DFT results

formula & symmetry & theory & remark & net magnetic moment μ [Bohr magnetons per atom] \\
\hline
Bi2TeSe2 & Pnma, no. 62 & r2SCAN+rVV10 & - & 0.00 \\
Rb2VOCl4 & P4mm & r2SCAN+U & the magnetic order is undecided & 0.12 \\
Ni3Sn2S2 & I213, no. 199 & r²SCAN & - & 0.00 \\
Zr2Te3I & P63mc, no. 186 & r2SCAN+rVV10 & - & 0.15 \\
CaPbLu2O5 & Cmcm, no. 63 & r²SCAN & - & 0.00 \\
Ba2Nb3O9 & Cmmm, no. 65 & r²SCAN & - & 0.00 \\
GdMgRh2 & Fm-3m, no. 225 & PBE & - & 0.00 \\
Ni2Cu3Al6 & Immm, no. 71 & r²SCAN & - & 0.00 \\